First-principles data

- NbInSr2O6 (space group #14): PBE+D3 electronic permittivity 4.72